[r2SCAN] Sn4AlAg3Ca2 (P-4m2): electrons per atom (filled shells, Ag 4d) = 9.8, band centre from the Fermi level (filled shells, Ag 4d) = -5.47 eV, electrons per atom (filled shells, Al 3p) = 2.2, band centre from the Fermi level (filled shells, Al 3p) = -3.99 eV, electrons per atom (filled shells, Sn 5s) = 1.5, band centre from the Fermi level (filled shells, Sn 5s) = -7.62 eV
[r2SCAN] AlPd8Ta2 (Immm): electrons per atom (filled shells, Ta 5d) = 3.7, band centre from the Fermi level (filled shells, Ta 5d) = -3.23 eV, electrons per atom (filled shells, Pd 4d) = 9.2, band centre from the Fermi level (filled shells, Pd 4d) = -3.59 eV, electrons per atom (filled shells, Al 3p) = 2.2, band centre from the Fermi level (filled shells, Al 3p) = -3.57 eV